DFT results

When Ag at the Al position in AlN (charge +1, spin 3/2, about C3v symmetry, nucleus: N with 3 Al at 1.88 to 1.90 Å and 1 Ag at 2.12 Å, 2.12 Å from the atom with the most spin, mean of 3 alike) is calculated with HSE, the smallest-magnitude principal value of the ¹⁴N hyperfine tensor is -1.66 MHz, the intermediate-magnitude principal value of the ¹⁴N hyperfine tensor is -2.19 MHz, the largest-magnitude principal value of the ¹⁴N hyperfine tensor is 21.1 MHz and the core spin-polarisation contribution to the ¹⁴N Fermi contact term is -8.71 MHz.